Task: estimate the HSE06 result for RbNiO6I (P312) (at 3 GPa).
Answer: onset energy of strong light absorption (abs. coeff. 10/μm) 3.377 eV, reflectivity at 589 nm 12.91 %, refractive index at a wavelength of 589 nm 2.121, extinction coefficient at 589 nm 0.000, refractive index at a wavelength of 193 nm 1.673 and extinction coefficient at 193 nm 1.076

Q: What does rev-vdW-DF2 give for H4GeNBr3 (R3) (on the lattice of H4GeNCl3) (remark: doubtful: it relaxed to a cell whose proportions differ from the given one's by over 8%)?
A: The onset energy of strong light absorption (abs. coeff. 10/μm) is 1.718 eV, the reflectivity at 589 nm is 29.14 %, the refractive index at a wavelength of 589 nm is 3.035, the extinction coefficient at 589 nm is 0.923, the refractive index at a wavelength of 193 nm is 1.890 and the extinction coefficient at 193 nm is 0.762.